Computed values

We ran r2SCAN+U+rVV10 on LiMnCl3 (space group R-3) and found that its shear modulus is 17 GPa and its Young's modulus is 43 GPa.
We ran HSE06+D3 on Hf3O3N2 (space group Cmcm) and found that its formation energy is -2.84 eV per atom.
When the Pr2Ga2Ge (010) surface (space group Cmcm, #63) is calculated with r²SCAN, the work function is 2.24 eV.
When Zn3SeS2 (space group Imm2) is calculated with r²SCAN, the formation energy is -0.93 eV per atom.
We ran r²SCAN on ZrCu2Al5 (space group I4/mmm) and found that its bulk modulus is 121 GPa.
We ran HSE on Ni3(PO4)(P2O7) (space group P2_1/c, #14) and found that its theoretical band gap is 1.05 eV.
We ran HSE on BaSb2O6 (space group P-31m, #162) and found that its theoretical least direct gap is 4.94 eV and its theoretical band gap with spin-orbit coupling is 4.83 eV.
When CdBe4Te5 (space group I-4m2) is calculated with r2SCAN+rVV10, the lattice thermal conductivity in its best direction at 300 K by the Boltzmann equation in r2SCAN is 13.61 W/(m K).
We ran HSE on LiSiS2 (space group P2/m, #10) and found that its theoretical band gap is 2.90 eV.
We ran r²SCAN on LaIn3 (space group Pm-3m, #221) and found that its volume is 27.1 Å³ per atom.
We ran r²SCAN on the CuCdAlTe3 (010) surface (space group Cm, #8) and found that its ionization energy is 5.07 eV.
We ran r²SCAN on Zn3TeO6 (space group C2/c) and found that its theoretical band gap is 1.97 eV.
We ran r2SCAN+U on β-Al2TiO5 (space group Cmcm) and found that its share of the heat-carrying phonons' scattering that is by four-phonon collisions at 300 K by the Boltzmann equation in r2SCAN+U is 8.1 %.
When kermesite (Sb2OS2) (space group P-1, #2) is calculated with r2SCAN+rVV10, the formation energy is -0.70 eV per atom.
When Pd3S4 (space group Fd-3m, #227) is calculated with G0W0 from r2SCAN, the inelastic mean free path of electrons at 5 eV by G0W0 is 2.12 nm, the lifetime of holes at 2 eV by G0W0 is 5.0 fs and the inelastic mean free path of holes at 2 eV by G0W0 is 1.5 nm.
When Cd2SnSiP4 (space group I-4) is calculated with HSE, the volume is 23.3 Å³ per atom.